Calculated properties

vdW-DF-C09 gives IrRu (#12) a calculated bandgap of 0.00 eV.
HSE gives zirconium germanate (#65) (uniaxial ε_[100] = -2.25%, ε<sub>⊥</sub> = 0) a calculated bandgap of 3.25 eV.
DD-RSH-CAM gives KSrSb (#216) a calculated bandgap of 2.17 eV.
HSE predicts that Zr<sub>3</sub>NbGa<sub>2</sub>C<sub>2</sub> (#156) has a calculated bandgap of 0.00 eV.